Calculated properties

formula; space group; functional; spin magnetic moment μS on the gadolinium atom [μB]; experiment
GdAlO₃ perovskite; -; rVV10; 6.80; ordered moment = 6.1 μB (for Gd, below 0.83 of the Néel temperature, neutron diffraction)
tetragonal GdAg₂ intermetallic; I4/mmm; PBEsol; 6.99; -
GdAgGe; P-62m; r2SCAN+rVV10; 7.09; -
monoclinic K₃GdF₆ (potassium gadolinium fluoride); P2₁/c; PBE0; 6.84; -
cubic GdPt₂ intermetallic; Fd3̄m; revPBE+D3; 6.94; -
cubic Laves phase GdAl₂; -; BLYP; 7.12; -
Ba2GdInSe5; Cmc21; vdW-DF3-opt2; 6.88; -
Gd5Si3; P63/mcm; vdW-DF2; 7.07; -
GdCd4O(BO3)3; Cm; vdW-DF3-opt2; 6.78; -
orthorhombic Ba₃Gd₂P₄S₁₆; Pbcn; r2SCAN0; 7.02; -
Gd3Ga5O12; Ia-3d; r2SCAN0; 6.92; -
GdC2; I4/mmm; revPBE; 6.82; -